Computed values

## CsRbAl2As2O7 (Imm2)
r2SCAN meta-GGA results
energy relative to the composition-weighted average of Cs2Al2As2O7 and Rb2Al2As2O7 in their Imm2 forms: -0.362 meV/atom